First-principles data

compound & symmetry & system & functional & remark & result \\
\hline
Ir4CoAl5 & P4/mmm & - & DFT-LDA & - & electronic density of states near the Fermi level (within about 0.2 eV) 0.245 states/eV per atom; maximum site-projected spin moment 0.000 μB \\
delafossite cuprous aluminate & R-3m, #166 & (11-20) slab, 10.0 Å thick layer & PBEsol+D3(BJ) & doubtful: it includes the strain energy of another functional's geometry & surface energy σ 1.97 J m⁻² \\